Computed values

Calculations on the nitrogen–nitrogen complex (N(O)–N(O)) in monoclinic HfO₂ [No. 14] (charge -1, spin 1/2, on the O site with 4 Hf at a mean 2.20 Å and the O site with 4 Hf at a mean 2.20 Å, about Ci symmetry, nucleus: Hf with 5 O at 2.05 to 2.26 Å and 2 N at 2.11 to 2.25 Å, 2.11 Å from the atom with the most spin, mean of 2 alike) with PBEsol on HSE06 geometries (remark: this charge is never the stable one; the isotropic part lacks core polarization) yield an isotropic hyperfine coupling constant of ¹⁷⁷Hf of -15.9 MHz and a ¹⁷⁷Hf anisotropic hyperfine parameter b (A∥ = a + 2b) of 2.82 MHz.